First-principles data

CsSnCl3 in Pnma | r2SCAN+rVV10 | formation energy from the elements -1.70 eV atom⁻¹
LaIrSi in P4/nmm | r2SCAN meta-GGA | formation energy from the elements -1.02 eV atom⁻¹